Computed values

We ran r²SCAN on NiCu [P63/mmc] and found that its Ni 3d electron count per atom (filled states) is 8.9, its Ni 3d-band center vs. E<sub>F</sub> (occupied states) is -1.68 eV, its Cu 3d electron count per atom (filled states) is 9.8 and its Cu 3d-band center vs. E<sub>F</sub> (occupied states) is -2.92 eV. We ran r²SCAN on CrRu [Cmmm, No. 65] and found that its shortest Cr–Cr distance is 2.42 Å and its Cr–Ru nearest-neighbor distance is 2.59 Å.